non-crystalline In2O3, In atom (bonded to 6 O; 2.92 Å from the defect) at an O vacancy holding two H (charge 0; as two H on metals; the missing O was bonded to 4 In; nearest metals In at 2.0 Å, In at 2.2 Å, In at 2.3 Å, In at 2.4 Å and In at 3.3 Å)
functional: HSE06 on r²SCAN geometries
remark: such values missed their lab check, which had only other elements; a learned potential made the glass
¹¹⁵In NMR quadrupolar coupling parameter C_Q: 210 MHz